Calculated properties

| formula | space group | case | method | remark | result |
|---|---|---|---|---|---|
| Hf3RhCo2Al3 | P-62m | (10-10) surface, 17.8 Å film | GGA-PBEsol | - | work function φ 4.02 eV |
| tetragonal Ta₄RhCo intermetallic | P4/mcc | point defect Al(Co), 1 in every 4 substituted | HSE | - | ΔE_sub 0.17 eV |
| monoclinic HgCd₂Se₂Te | Cm | point defect P(Se) (site 3 of 4), 1 in every 12 substituted | MS0 | doubtful: it includes the strain energy of another functional's geometry | ΔE_sub 1.79 eV |
| monoclinic InZnPd₂Pt₄Mg₈ | P2/m | - | GGA-PBEsol | - | mean interatomic distance between indium and its 14 nearest neighbouring atoms 2.977 Å; mean interatomic distance between zinc and its 14 nearest neighbouring atoms 2.936 Å |
| rhombohedral SrAl intermetallic | R3̄m | (112̄0) slab, 11.2 Å thick layer | HSE03 | - | work function φ 3.13 eV |
| Mo₂SSe₂Te | - | point defect O(S) in a sheet, 1 in every 6 substituted | r²SCAN+D3(BJ)-ATM | doubtful | electron affinity (EA) 4.09 eV |
| MgCdB4 | Pmmm | - | r²SCAN | - | density of states within about 0.4 eV of the Fermi energy 0.196 states/eV per atom |
| orthorhombic Ti₂CoIr₃ intermetallic | Pmn2₁ | - | MACE-MPA-0 (machine-learned potential) | - | transverse sound velocity vt of the polycrystalline aggregate 2.496 km s⁻¹; Debye temperature ΘD from the average sound velocity 344.9 K |